Calculated properties

BaPd2As2 in P4/mmm by r²SCAN with spin–orbit coupling (remark: The undoped crystal's own electrons and holes change the coefficient by 10 μV/K or more up to 10²¹ per cm³ at 300 K, up to 10²¹ at 600 K and up to 10²¹ at 900 K, and the second set's often at heavier doping and lower temperature too. Those values, of which some even have their sign reversed, hang on the overlap, and on giving electrons and holes the same relaxation time. r2SCAN can close a real gap) → undoped conductivity σ divided by scattering time τ at 300 K 360 ×10¹⁸ per Ω m s, undoped conductivity σ divided by scattering time τ at 600 K 360 ×10¹⁸ per Ω m s, undoped conductivity σ divided by scattering time τ at 900 K 360 ×10¹⁸ per Ω m s